Computed values

HgIn2Te2Se2 (space group P2) was studied in r2SCAN meta-GGA, where its V/N equals 32.9 Å3/atom.

AlBSb2 (space group P-4m2) was studied in r²SCAN+D3(BJ)-ATM, where its V/N equals 23.2 Å3/atom.

Within HSE06 hybrid DFT, Ta3Nb3As3Sb2P (space group C2) (-0.75% (001) biaxial strain) is found to have a V/N of 17.9 Å3/atom.

ordered GeS0.2Se0.6Te0.2 (space group R3m) was studied in GGA-PBEsol, where its V/N equals 22.2 Å3/atom.

Within GGA-PBEsol, LaY2TiO (space group P4/mmm) is found to have a V/N of 22.0 Å3/atom.

Within HSE06 hybrid DFT, Y2Cu6B (space group Fm-3m) is found to have a V/N of 15.3 Å3/atom.

Within PET-OMAD-S+D3(BJ) (machine-learned potential), InGa5Te3Se3 (space group Cm) (uniaxially strained by -2% along [010]) is found to have a V/N of 25.6 Å3/atom.

BrCl (space group Cmcm) (+1% biaxial strain in the (100) plane) was studied in PBEsol+D4 (remark: doubtful: it relaxed to a cell whose proportions differ from the given one's by over 8%), where its V/N equals 27.8 Å3/atom.